| formula | space group | case | theory | remark | result |
|---|---|---|---|---|---|
| Au1 Cs8 In5 Tl6 | P6$_3$/m | - | r2SCAN+rVV10 | - | shear modulus 8 GPa; Young's modulus 20 GPa |
| Er1 In1 O3 | R3c | - | r²SCAN | - | formation energy -2.9 eV per atom |
| ordered Na$_{1.5}$Li$_{0.5}$BeF$_4$ | C2/c | - | PBEsol | - | volume 11 Å³ per atom |
| O12 Te1 Tl6 | R-3 | temperature: 300 | Boltzmann equation in PET-MAD, on a structure that the potential relaxed and DFT didn't | without scattering by electrons | mean lattice thermal conductivity at 300 K by the Boltzmann equation in a learned potential 2.80 W/(m K); lattice thermal conductivity in its best direction at 300 K by the Boltzmann equation in a learned potential 2.84 W/(m K); lattice thermal conductivity in its worst direction at 300 K by the Boltzmann equation in a learned potential 2.72 W/(m K); ratio of the best direction's lattice thermal conductivity to the worst's at 300 K by the Boltzmann equation in a learned potential 1.05; mean lattice thermal conductivity with one isotope of each element at 300 K by the Boltzmann equation in a learned potential 2.80 W/(m K); lattice thermal conductivity along a at 300 K by the Boltzmann equation in a learned potential 2.84 W/(m K) |
| SrCa2MgTe4 | R-3m | - | r²SCAN | - | shear modulus 24 GPa; Young's modulus 61 GPa |
| B19 MoIr | Pmma | (101) surface | r²SCAN | - | work function 4.4 eV |
| Rb2 S3 Sn2 | I2$_1$3 | - | a model fitted to full electron-phonon transport (PBEsol, on bands fitted to HSE06's, with spin-orbit coupling) | - | best power factor with holes, as a mean over directions, by a model fitted to full matrix elements 2.7 μW/(cm K²); best power factor with electrons, as a mean over directions, by a model fitted to full matrix elements 3.2 μW/(cm K²) |
| Ge1 Hg1 S4 Zn1 | I-4 | - | r2SCAN+rVV10 | - | volume 22 Å³ per atom |
| Br1 Ca1 Sb1 Zn1 | P-3m1 | - | r²SCAN | - | density 4.39 g/cm³; energy above competing phases 10 meV/atom; cohesive energy 3.07 eV/atom |
| Cu3 H4 Li1 | I-42m | - | HSE06 | - | formation energy -0.1 eV per atom |
| Ac4 S3 Sb1 | C2/m | - | r²SCAN | - | energy above competing phases 32 meV/atom; states at Fermi level 0.44 per eV per atom |
| Au1 Ca1 Mg5 | Cmcm | - | r²SCAN | - | shear modulus 19 GPa; Young's modulus 50 GPa |
| γ-BiB$_3$O$_6$ | - | - | r²SCAN | - | shear modulus 112 GPa; Young's modulus 263 GPa |
| Sb2 Zn1 | Pna2$_1$ | temperature: 900, bands: hse06, carriers: electrons, doping: 19 | strained cells' levels (r2SCAN, without spin-orbit coupling) | - | electrons' deformation potential 1.5 eV |
| C12 Mo4 Re3 W5 | P-6 | - | r²SCAN | - | volume 10 Å³ per atom |
| Si8 Ti1 W3 | P4/mmm | - | Meep, on r2SCAN | - | wire-grid extinction ratio at 365 nm 48.1 dB; wire-grid transmittance at 365 nm 57 % |